bismuth(III) telluride in R-3m, ε_biax = -1.2% in the (0001) plane; PBE+D3; theoretical minimum direct band gap 0.328 eV; vs measured: unstrained Bi2Te3 (R-3m): smallest direct gap = 0.18 eV
ordered Zr0.25Hf0.75Si in Cmc21, Cmc21 ordered phase, 50% dissimilar pairs; MACE-MPA-0 (machine-learned potential); relative energy vs. the Cmc21 ordering with 40% heteroatomic pairs 0.165 meV per atom
BaSnS2 in P21/c; r²SCAN (remark: doubtful: it includes the strain energy of another functional's geometry); formation energy -1.46 eV atom⁻¹
Co3Cu3Cd2N2 in P-4m2, +2.4% biaxial strain in the (001) plane, other dimensions held; PET-OMat-S (machine-learned potential); E_strain 13.84 meV per atom; mean in-plane stress (negative in compression) 7.247 GPa
MnVSb2Br2 in Pm; GGA-PBEsol; atomic volume 23.7 Å^3/atom
Mg2HgIn2Pb in Pm, -3% biaxial strain in the (010) plane; GGA-PBE; DOS within ~0.4 eV of EF 0.403 states/eV per atom
GeSiN2O in Cc; GGA-PBE; a-axis lattice constant 9.211 Å; lattice parameter b 5.689 Å; c 5.030 Å; mass per unit volume 3.647 g/cm³; nearest-neighbor distance averaged over all atoms 1.707 Å; conventional-cell β 90.71 °
BiFe2SbO6 in Cm; GGA-PBE; a-axis lattice constant 5.417 Å; lattice parameter b 5.380 Å; c 9.936 Å; mass per unit volume 6.200 g/cm³; nearest-neighbor distance averaged over all atoms 1.964 Å; conventional-cell β 95.25 °